rutile TiO2 (P42/mnm), Ir on Ti's site, charge +3, spin 1, about D2h symmetry, nucleus: Ti with 6 O at 1.84 to 2.10 Å, 3.08 Å from the atom with the most spin, mean of 2 alike / r2SCAN on HSE06 geometries (remark: not checked against measurements; the ground state is unsure) / ⁴⁷Ti quadrupolar coupling constant 11.9 MHz
ferroelectric orthorhombic hafnium oxide, N_O–Ti_Hf center, charge 0, spin 1/2, on the O site with 3 Hf at a mean 2.10 Å, about C1 symmetry, nucleus: Ti with 1 N at 1.94 Å and 6 O at 2.03 to 2.28 Å, part of the defect, 1.94 Å from the atom with the most spin / HSE06 (remark: not checked against measurements; this charge is never the stable one; the electron may be partly the host's own; the sign means little, as η is near 1) / ⁴⁷Ti quadrupolar coupling constant 31.1 MHz / asymmetry parameter η 0.92
HfZrO4 (HZO) (Pc, no. 7), N_O–Ti_Hf center, polar orthorhombic phase, Hf and Zr in alternate (001) planes, charge 0, spin 1/2, on the O site with 2 Hf and 1 Zr at a mean 2.11 Å, about C1 symmetry, nucleus: Ti with 1 N at 1.94 Å and 6 O at 2.02 to 2.32 Å, part of the defect, 1.94 Å from the atom with the most spin / PBEsol on HSE06 geometries (remark: not checked against measurements; this charge is never the stable one) / ⁴⁷Ti quadrupolar coupling constant 32.2 MHz
diamond-cubic Ge (Fd-3m), interstitial Ti, at the measured lattice, charge +1, spin 3/2, about Td symmetry, nucleus: Ti with 10 Ge at 2.57 to 2.88 Å, part of the defect and with the most spin / HSE06 (remark: not checked against measurements) / ⁴⁷Ti quadrupolar coupling constant 0.00 MHz